First-principles data

Cl replacing Co at the Σ5 (310) symmetric tilt boundary about [001] in fluorite-structured CoSi<sub>2</sub> (substituting on the most compressed Co site, one solute atom per 0.89 nm²) was studied in r²SCAN (remark: not checked against measurements), where its segregation energy relative to a substitutional site in bulk CoSi<sub>2</sub> (negative = favorable segregation) equals 1.37 eV. CoSi<sub>2</sub>(111) (Si-terminated)/Ru(0001) CSL interface with S in place of Co (substituting on the most open Co site, one solute atom per 0.86 nm², matched at 7:13 surface cells, rotated by 5.2°, Ru strained by 2% and 2%) was studied in r²SCAN (remark: not checked against measurements; an idealized interface, with no sites tried inside the Ru), where its segregation energy relative to a substitutional site in bulk CoSi<sub>2</sub> (negative = favorable segregation) equals -0.30 eV.